Simulation summary

r2SCAN+rVV10 predicts that the reaction Si-O + H2O → Si-OH + H-O of one molecule with one Si-O bond in amorphous Y2Si2O7 (at one 1.62 Å bond picked for a low transition state, with the attacked Si bonded to 4 O, and the leaving O to 1 Si and 2 Y at angles of 94° and 126° to the bond) (remark: a learned potential made the glass) has a calculated E_LUMO − E_HOMO at Γ for the starting cell without the molecule of 4.72 eV and a calculated supercell band gap at Γ with the unreacted molecule nearby of 4.74 eV. optB88-vdW//rev-vdW-DF2 gives CH3C(CH)CH3 on Si-terminated h-MoSi2(10-11) (remark: the same calculation in rev-vdW-DF2 missed its lab check) a formation energy w.r.t. CH4(g) + H2(g) of 2.59 eV. PBEsol predicts that the band of the O-H stretch of weakly hydrogen-bonded OH bonded to Si (one mode per cell) at the reacting site before the step O-H* + O-Hf(NEtMe)3* → (O)2Hf(NEtMe)2* + HNEtMe (earlier: Hf(NEtMe)4 binds at O-H and loses NEtMe as HNEtMe) on amorphous SiO2 with 4.1 OH/nm² (1.5 nm² supercell) (remark: not checked against measurements; one small patch, and a learned potential made the glass) has an IR intensity per cell with the field normal to the surface of 4.0 km/mol. rev-vdW-DF2 predicts that an ordered monolayer of the carboxylic acid C11H5F17O2 (R-COOH → RCOO* + H*, R = 1H,1H,2H,2H-perfluorodecyl, H* on a surface anion) on bare monoclinic HfO2(-111) (3.44 molecules per nm², 3 per cell) (remark: not checked against measurements) has a grafting energy per molecule from the vapour onto the ungrafted surface (favourable when negative) of -2.92 eV and a SAM formation energy per area vs the unfunctionalized surface and gas-phase precursor (favorable when negative) of -10.0 eV/nm².